Simulation summary

* monoclinic ordered WGe0.75Si1.25 (No. 8), under biaxial strain of +3.6% in the (010) plane: AM05 density of states within about 0.4 eV of the Fermi level 0.228 states/eV per atom, energy relative to the unstrained cell 56.16 meV/atom, mean in-plane stress, positive in tension 16.15 GPa
* Rh4NiPtAl6 (P4/mmm): PBEsol density 8.721 g/cm³, mean distance to the nearest neighbour 2.561 Å, lattice constant a 2.934 Å, lattice constant c 18.30 Å, mean distance from the Ni site to its 8 nearest neighbours 2.494 Å
* HgTa2O6 (P42/mnm): PBEsol bulk modulus 191 GPa
* monoclinic Ge3Sn4 (No. 12): MACE-MPA-0 (machine-learned potential) formation energy 0.17 eV/atom